Calculated properties

r²SCAN run on cubic Hf3N4 (I-43d), (110) surface finished: surface energy = 2.37 J/m2
r2SCAN+rVV10 run on chalcopyrite BeGeP₂, (112) slab (remark: may be polar) finished: surface energy = 1.48 J/m2
r²SCAN run on Ta₄Ga₂C (Pbam, No. 55), (121) slab finished: surface energy = 2.53 J/m2
r²SCAN run on Y₄PtS₂ (Cmcm, No. 63), (010) slab finished: surface energy = 1.00 J/m2
r²SCAN run on Pt₃Be₂ (P-3m1, No. 164), (20-21) slab finished: surface energy = 2.30 J/m2
r²SCAN run on Zr4Cu3 (I4/mmm), (112) surface finished: surface energy = 1.82 J/m2
r2SCAN+rVV10 run on Ag₂HgSiTe₂Se₂ (C2, No. 5), (20-1) slab (remark: perhaps lowered by a distortion) finished: surface energy = 0.39 J/m2
r2SCAN+D4 run on GeNbTe₆ (C2/m, No. 12), (40-1) slab finished: surface energy = 0.17 J/m2
PBEsol run on Zr8CO3 (C2/m), (20-3) surface finished: surface energy = 1.68 J/m2
r²SCAN run on beta-Mg₂P₂O₇ (C2/m, No. 12), (110) slab finished: surface energy = 0.59 J/m2
r²SCAN run on Zr₄Ir₂N (Fd-3m, No. 227), (110) slab finished: surface energy = 2.16 J/m2
r²SCAN run on Ta₄BeB₃ (Pmm2, No. 25), (110) slab finished: surface energy = 3.50 J/m2
r²SCAN run on Zr₂Si (P-62m, No. 189), (11-21) slab finished: surface energy = 1.88 J/m2
r2SCAN+rVV10 run on PdAu (R-3m), (0001) surface finished: surface energy = 1.63 J/m2
r²SCAN run on spinel CuRh₂S₄ (Fd-3m, No. 227), (110) slab finished: surface energy = 0.96 J/m2
r²SCAN run on Ir4CuB3 (Pmmm), (001) surface finished: surface energy = 1.86 J/m2
r²SCAN run on La₄AsTe₃ (Cmmm, No. 65), (010) slab finished: surface energy = 0.52 J/m2
r²SCAN run on Rh₃SnB (I4/mcm, No. 140), (101) slab finished: surface energy = 1.83 J/m2
r2SCAN+rVV10 run on Mg₃MoO₆ (R-3, No. 148), (12-32) slab finished: surface energy = 1.23 J/m2
r²SCAN run on YNi₆Ge₄ (R-3m, No. 166), (01-12) slab finished: surface energy = 1.16 J/m2
PBEsol run on Y₈Si₁₁ (Imm2, No. 44), (001) slab finished: surface energy = 1.22 J/m2
r²SCAN run on La₈MnIr₂₄Ga₁₅ (Cmm2, No. 35), (001) slab finished: surface energy = 1.81 J/m2
r²SCAN run on Y₂NiInGe₅ (Amm2, No. 38), (110) slab, treated as non-magnetic finished: surface energy = 0.98 J/m2
r²SCAN run on Sc₃Ir₄Zn (P4/mmm, No. 123), (110) slab finished: surface energy = 2.06 J/m2